First-principles data

Formula & Symmetry & System & experiment & Functional & Remark & Result \\
\hline
CuCeGe & P6$_3$/mmc, hexagonal & +1.6% isotropic strain within the (0001) plane & - & GGA-PBEsol & doubtful & mean density of states in a window of roughly ±0.2 eV centred on E$_F$ 2.494 states/eV per atom \\
Hf$_4$AsC$_2$S & P-6m2, hexagonal & - & - & HSE06 hybrid DFT & - & theoretical band gap 0.00 eV \\
ordered Cs$_{1.5}$Rb$_{0.5}$PdTe$_{1.5}$Se$_{0.5}$ & P1, triclinic & - & - & r2SCAN meta-GGA & doubtful: the k-mesh, or the interpolation on it, may be too coarse & direction-averaged optical dielectric constant 6.353 \\
Al$_4$AsBi$_3$ & Pmm2, orthorhombic & - & - & MACE-MPA-0 (machine-learned potential) & - & isotropic shear modulus μ (Hill approximation) 17.86 GPa; VRH Young's modulus 47.72 GPa; VRH Poisson's ratio 0.336; longitudinal acoustic velocity (polycrystalline average) 3.617 km/s; aggregate shear-wave velocity V$_S$ 1.797 km/s; Debye temperature from elastic constants 192.4 K \\
Ti2MoRu9 & P-3m1 & - & - & r2SCAN meta-GGA & - & volume per atom 14.0 Å³ per atom \\
InCoPtSc & F-43m, cubic & - & - & GAM & - & Debye temperature from elastic constants 332.6 K \\
Sc$_2$SeO & R-3m, rhombohedral & - & - & GGA-PBEsol & - & mean density of states in a window of roughly ±0.4 eV centred on E$_F$ 0.323 states/eV per atom; ω$_{max}$(Γ) of the simulation cell 387.6 cm⁻¹ \\
scheelite strontium tungsten oxide & - & +1.6% strain along the [110] axis, no transverse cell relaxation & unstrained SrWO4 (I41/a): static permittivity 7.9 (ceramic, microwave frequency) & r2SCAN meta-GGA & - & ε$_s$ 8.8 \\